Simulation summary

compound	case	theory	remark	result
Cl + Ge system (two neutral atoms in free space)	unrestricted formalism, lowest electronic state obtained	scalar-relativistic r2SCAN	-	difference between the numbers of majority- and minority-spin electrons at 0.2 Å 1; difference between the numbers of majority- and minority-spin electrons at 0.25 Å 1; difference between the numbers of majority- and minority-spin electrons at 0.3 Å 1; difference between the numbers of majority- and minority-spin electrons at 0.35 Å 1; difference between the numbers of majority- and minority-spin electrons at 0.4 Å 1; difference between the numbers of majority- and minority-spin electrons at 0.45 Å 1
Mo + Tc system (two neutral atoms in free space)	unrestricted formalism, lowest electronic state obtained	scalar-relativistic r2SCAN	spin-contaminated, so the true ground state's may differ	difference between the numbers of majority- and minority-spin electrons at 0.4 Å 1; difference between the numbers of majority- and minority-spin electrons at 0.8 Å 1; difference between the numbers of majority- and minority-spin electrons at 1.2 Å 1; difference between the numbers of majority- and minority-spin electrons at 1.8 Å 1; difference between the numbers of majority- and minority-spin electrons at 2 Å 1